{"formula": "monoclinic CdMg2ZnTe4", "sg": "Pm", "xc": "rev-vdW-DF2", "remark": "doubtful: it includes the strain energy of another functional's geometry", "E_mix (ref. CdZn3Te4 and CdMg3Te4, both Pm) [meV atom⁻¹]": 9.070}